[DFT (r2SCAN)] Th₂Sn₃Bi₃ (R-3m, no. 166), Sb_Sn, 1 out of 12: substitution energy = -0.2 eV
[PBE+D3(BJ)] VSn₂S₆ (C2/m, no. 12): mean spacing of the layers = 5.542 Å
[HSEsol] KNaSe (F-43m, no. 216): theoretical widest gap near the Fermi level = 2.860 eV, theoretical gap between filled and empty levels = 2.860 eV
[DFT-PBEsol] Ta₃NbSi₄C₈ (I-4m2, no. 119), V_Si (q = 0), 32-site supercell: density of states within about 0.4 eV of the Fermi level = 0.361 states/eV per atom
[HSE06@PBE] Cs₃OI (P6₃/mmc, no. 194): theoretical band gap = 2.9 eV
[DFT-PBEsol] HfNCl, sheet: ionization energy = 6.7 eV
[DFT-PBEsol] NbN, (11-20) thin film, with a thickness of about 9 Å: density of states within about 0.2 eV of the Fermi level = 0.561 states/eV per atom
[PBE+D3(BJ)] ordered W₀.₇₅Mo₀.₂₅S₂ (Pmm2, no. 25), Br_S (site 1 of 4), 1 out of 16: substitution energy = 1.9 eV
[DFT-PBE] ordered W₀.₅Mo₀.₅Si₂, (100) thin film, ~8 Å thick ({001} of the parent tetragonal lattice), outermost Si replaced by Ge: theoretical band gap = 0.0 eV
[DFT (LDA)] SrAg₄AsSb (R3m, no. 160), Ge_As, 1 out of 4: density of states within about 0.4 eV of the Fermi level = 0.188 states/eV per atom
[PET-MAD-S 1.6 (machine-learned potential)] In₃PSb₂ (P3m1, no. 156): formation energy = -0.2 eV per atom
[DFT-PBE] Fe₃Co₂Pt (P2/m, no. 10): density of states within about 0.4 eV of the Fermi level = 0.942 states/eV per atom, spin polarisation near the Fermi level = -62.87 %, largest spin moment on one atom = 2.878 μB
[DFT (r2SCAN)] GaAl4As3Sb2 (R3m), (11-20) surface, 6.2 Å film: surface energy = 0.7 J/m²
[DFT-PBE] ScHf3 (P63/mmc), (0001) surface, 7.6 Å film: mean distance to the nearest neighbour = 3.063 Å, distance between the film's outermost nuclei = 5.061 Å, shortest distance between two atoms = 3.042 Å
[DFT-PBEsol] CoPtSi₄(101) slab (P4/mmm, no. 123), 6.4 Å thick layer: surface energy = 1.2 J/m²
[DFT-PBEsol] CuZnS₂(11-20) slab (P3m1, no. 156), 7.3 Å thick layer: mean distance to the nearest neighbour = 2.215 Å, distance between the film's outermost nuclei = 6.035 Å, shortest distance between two atoms = 2.162 Å